formula, space group, system, method, remark, result
GaAs, -, "nearest-neighbor V_As–Si_As pair, ground-state structure at each charge state q", DD-r²SCAN, the pair may not be bound, "Ω_rel for q = -2 with EF at the valence-band maximum -25.7 Å3; V_rel (q = -2, EF = CBM) -62.2 Å3; (dE_f/dε_∥)_min over orientations, (001) biaxial strain, tension positive, q = -2, EF = E_VBM 40 meV/%; maximum dE_f/dε over defect orientations for biaxial tensile strain in the (001) plane, q = -2, EF at the VBM 331 meV/%; rate of change of the formation energy with uniaxial-stress tensile strain along [110], q = -2, Fermi energy at the valence band edge, lowest value over orientations 13 meV/%; maximum strain derivative of the defect formation energy over orientations, uniaxial tension along [110], charge state -2, Fermi level at the VBM 171 meV/%"
amorphous In-Ga-Zn oxide (In:Ga:Zn = 5:1:3), -, O atom (of those within 4 Å) whose 1s level changes most at an O vacancy (charge 0), LAK on r²SCAN geometries, such values missed their lab check; a learned potential made the glass; some sites may ionize in a larger cell; some sites aren't minima in HSE06, "absolute value of C_Q(¹⁷O), averaged over 21 sites 3.87 MHz; lowest absolute value of C_Q(¹⁷O) across 21 sites 1.77 MHz; greatest magnitude of C_Q = e²qQ/h for ¹⁷O among 21 sites 5.84 MHz; ¹⁷O NQCC (C_Q) magnitude scatter (1σ, N = 21 sites) 1.12 MHz; mean absolute ¹⁷O NQCC (C_Q) for the 6 sites with a first coordination shell of 2 In and 1 Ga 4.54 MHz; mean absolute ¹⁷O NQCC (C_Q) for the 5 sites with a first coordination shell of 3 In and 1 Zn 3.34 MHz"
the gas-phase ion-pair formation e⁻ + Si(GeH3)(NMe2)3 → Si(GeH3)(NMe2)2⁻ + NMe2⁺ (rearranged) + e⁻, -, -, ωB97M-V//ωB97X-D3(BJ), not checked against measurements, thermochemical threshold at 0 K 8.35 eV
amorphous ternary oxide containing gallium and zinc in a mole ratio of 1 to 1, -, "Ga atom (bonded to 4 O; 2.98 Å from the defect) at an O vacancy holding two H (charge +2; as one H on metal and a hydroxyl; the missing O was bonded to 2 Ga and 1 Zn; nearest metals Ga at 1.9 Å, Ga at 1.9 Å, Ga at 3.5 Å, Zn at 3.8 Å and Ga at 3.8 Å)", r2SCAN meta-GGA, such values missed their lab check; a learned potential made the glass; includes a lasting rearrangement of the glass, ⁷¹Ga quadrupolar coupling constant C_Q 13.1 MHz; electric-field-gradient (EFG) asymmetry η 0.65
"O-covered Ir(111) (0.25 ML, fcc sites, 2×2)", -, "Co atom (bonded to 7 C, and to Ir of the surface) of intact adsorbed CoCp(CO)2, surface coverage 0.98 nm⁻²", r²SCAN on r²SCAN+rVV10 geometries, "at best metastable, as a reacted form is lower; a bond of the surface opens", "net Bader charge of the cobalt atom in the ground state 0.60 e; Bader charge on core-ionised Co, counting the hole's positive charge 0.45 e; extra electrons in the adsorbate's Bader volumes with the core hole relative to the ground state (overestimate of charge transfer) 1.05"
fluorine interstitial near the heterointerface of an amorphous HfO₂ film on amorphous InGaZn₄O₇, -, "0.0 Å into the amorphous InGaZn4O7 from interface 1, bonded to 2 Hf + 1 Zn at charge -1, Fermi level at the VBM of amorphous InGaZn4O7, against F2 molecules", r2SCAN meta-GGA, one site in one model; includes a wider rearrangement of the stack; not checked against measurements, formation energy of the defect with charge q = -1 -1.20 eV
"hydroxylated monoclinic ZrO2(-111), with 4.5 bridging OH per nm²", -, "F atom (bonded to Cl) of intact adsorbed ClF3, coverage 0.75 per nm²", r²SCAN ΔSCF on r²SCAN+rVV10 geometries, "its lab check passed, but had no case like this; at best metastable, as a reacted form is lower; less sure, as electrons probably drifted into a level that the hole pulls down", "F 1s binding energy (referenced to the vacuum level of the adsorbate-free surface, calibrated to one measured line) 688.65 eV"
amorphous ternary oxide containing indium and gallium in a mole ratio of 2 to 1, -, "O atom (bonded to 2 In and 1 Ga at 1.87 to 2.21 Å), non-defective cell, melt-quench realization 4", r2SCAN meta-GGA, such values missed their lab check; a learned potential made the glass, ¹⁷O quadrupolar coupling constant C_Q 2.98 MHz; electric-field-gradient (EFG) asymmetry η 0.61
RhAl, #221, "Cr_Rh, chemical-potential range limited by precipitation of the pure elements or by vacancies forming spontaneously, without other compounds as competing phases", PBEsol on r²SCAN geometries, not checked against measurements, "Cr impurity formation energy in the Rh-rich limit, referenced to bulk Cr 2.41 eV; Cr impurity formation energy in the Al-rich limit, referenced to bulk Cr 0.47 eV"
Ag, #225, "vacancy-assisted copper migration, on the Ag sublattice, in a pair with one Ag vacancy", r2SCAN meta-GGA, not checked against measurements, "barrier to long-range 3D migration 0.61 eV; energy of the highest solute–vacancy exchange transition state above the lowest-energy solute–vacancy pair 0.61 eV; vacancy–solute binding energy, positive for attraction 0.01 eV"
clean Ge(001)-2x1, -, "reaction B2H6(g) → BH3* + BH3* (dissociative adsorption; the two halves go to neighbouring atoms of two dimers in one row) at whichever two nearby dimer atoms give the lowest path (bare Ge and bare Ge), 2.56 nm² simulation cell", transition-state theory on r²SCAN+rVV10, this method missed its lab check on barriers, "common logarithm of the barrier-crossing frequency per free site, in s⁻¹, from the gas at 1 Torr and 300 °C -1.0; common logarithm of the barrier-crossing frequency per free site, in s⁻¹, from the gas at 1 Torr and 400 °C -0.4; common logarithm of the barrier-crossing frequency per free site, in s⁻¹, from the gas at 1 Torr and 500 °C 0.1; lg(k/s⁻¹), intermediate → TS, at 300 °C 4.5; lg(k/s⁻¹), intermediate → TS, at 400 °C 6.0; lg(k/s⁻¹), intermediate → TS, at 500 °C 7.0"
amorphous Ga2O3, -, "O atom (neighbours Ga at 1.83 Å (which has 3 O), Ga at 1.89 Å (3 O), Ga at 2.01 Å (6 O); 2.16 Å from the defect) at an O vacancy with one H 2.9 Å away (charge 0; as H on metal; the missing O was bonded to 3 Ga; the metals nearest to the vacant site are Ga at 1.4 Å, Ga at 1.8 Å, Ga at 2.6 Å, Ga at 3.4 Å and Ga at 3.5 Å)", r2SCAN meta-GGA, not checked against measurements; a learned potential made the glass; this form is never the stable one in HSE06, oxygen-17 isotropic hyperfine coupling (HFC) -43.7 MHz; smallest-magnitude principal value of the ¹⁷O hyperfine tensor -30.0 MHz; principal ¹⁷O hyperfine coupling constant of intermediate magnitude -30.3 MHz; ¹⁷O hyperfine coupling Azz (largest-magnitude principal value) -71.0 MHz
"amorphous mixed oxide of indium, gallium and zinc in the atomic proportions 1:2:1", -, "Ga atom (bonded to 5 O; 3.42 Å from the defect) at interstitial H (charge +1; as a hydroxyl; nearest metals Ga at 2.3 Å, In at 2.6 Å, Ga at 2.8 Å, Ga at 2.8 Å and Ga at 2.9 Å)", LAK on r²SCAN geometries, such values missed their lab check; a learned potential made the glass, ⁷¹Ga quadrupolar coupling constant C_Q -15.4 MHz
"ZrCp(NMe2)3 adsorbed on bare CoSi2(111), ending in a Si-Co-Si trilayer", -, "not dissociated, surface concentration 0.91E14 cm-2", vdW-DF2, "not checked against measurements; partly dissociated, with a bond stretched by over 18%", adsorption energy E_ads (negative = exothermic) -0.72 eV
"interfacial As dangling bond backed by two Ga and one Al, with H added, in Al₂O₃ on As-terminated GaAs(001)", -, "depth 1.0 Å in GaAs from interface 2, between its lower As-terminated (001) face and Al₂O₃", r2SCAN meta-GGA, one site in one model; a lower structure may be missing; leaves out a rebonding of the stack that the other functionals include; not checked against measurements, "binding energy (BE) relative to gas-phase atomic H (EF − E_VBM = 0 in GaAs, positive means bound) 1.61 eV; BE w.r.t. free H atom (positive = bound, midgap EF in GaAs) 2.03 eV; BE w.r.t. free H atom (positive = bound, EF at GaAs CB edge) 2.33 eV"
non-crystalline HfO₂ layer over a non-crystalline SiO₂ underlayer, -, "interstitial O (charge +1; spin moment 1 μB; 0.6 Å into the amorphous HfO2 from the interface; nearest its centre are O at 0.0 Å, O at 1.3 Å and Hf at 2.4 Å) in a stack", PBEsol on HSE06 geometries, atoms' shifts narrowly missed their lab check; one small model of the interface; a lower structure may be missing, "defect-induced O 1s BE shift without final-state effects (one atom 2.8 Å from the defect center, higher signed value of the 2 site types there) 1.08 eV; initial-state shift in the 2p binding energy of one silicon atom caused by the defect centered 2.8 Å away 0.62 eV; initial-state shift in the 1s binding energy of one oxygen atom caused by the defect centered 2.9 Å away 0.26 eV; initial-state shift in the 1s binding energy of one oxygen atom caused by the defect centered 3.1 Å away 0.28 eV; initial-state shift in the 4f binding energy of one hafnium atom caused by the defect centered 3.2 Å away 0.14 eV; initial-state shift in the 1s binding energy of one oxygen atom caused by the defect centered 3.2 Å away 0.12 eV"